Computed values

compound & space group & case & theory & remark & result \\
\hline
MgSnS$_{3}$ & P1 & - & r2SCAN & doubtful & hole effective mass m$_{h}$* harmonically averaged over directions 1.118 mₑ \\
SnGe2O6 & C2 & +2.4% biaxial strain in the (001) plane, other dimensions held & TPSS & doubtful & hole effective mass m$_{h}$* harmonically averaged over directions 4.707 mₑ \\
Na$_{2}$LiFeF$_{6}$ & P-3m1 & - & AM05 & doubtful & hole effective mass m$_{h}$* harmonically averaged over directions 6.293 mₑ \\
cadmium titanate (CdTiO$_{3}$) & Imma & at the lattice parameters of ZnTiO$_{3}$ & PBEsol+U & - & hole effective mass m$_{h}$* harmonically averaged over directions 1.634 mₑ \\
Ca$_{2}$OF$_{2}$ & Cmmm & at the lattice parameters of Sr$_{2}$OF$_{2}$ & PBE & doubtful & hole effective mass m$_{h}$* harmonically averaged over directions 3.314 mₑ \\
ordered Sb$_{2}$S$_{1.5}$Te$_{1.5}$ & - & two-dimensional crystal, biaxially strained in plane by +2% & PBE & doubtful & hole effective mass m$_{h}$* harmonically averaged over directions 0.420 mₑ \\
ordered In$_{0.25}$Ga$_{0.25}$Al$_{0.5}$P & Cm & - & r2SCAN & - & hole effective mass m$_{h}$* harmonically averaged over directions 0.321 mₑ \\
ordered Mg$_{0.5}$Zn$_{0.5}$O & Cm & under uniaxial strain of +2.4% in the [010] direction & PBE & - & hole effective mass m$_{h}$* harmonically averaged over directions 0.926 mₑ \\
HfSSe & P3m1 & - & PBE+D3(BJ) & - & hole effective mass m$_{h}$* harmonically averaged over directions 0.288 mₑ \\
dimagnesium carbide (Mg$_{2}$C) & Fm-3m & under uniaxial strain of -1.2% in the [001] direction & LDA & doubtful & hole effective mass m$_{h}$* harmonically averaged over directions 0.458 mₑ \\
lithium metathioborate (LiBS$_{2}$) & R3m & under 6 GPa pressure & mBJ & - & hole effective mass m$_{h}$* harmonically averaged over directions 0.877 mₑ \\
V3GeTe5Se & Fmm2 & +3% shear strain between [010] and [001] & PBE & - & hole effective mass m$_{h}$* harmonically averaged over directions 2.280 mₑ; E$_{strain}$ 4.393 meV per atom; shearing stress (τ) 2.239 GPa \\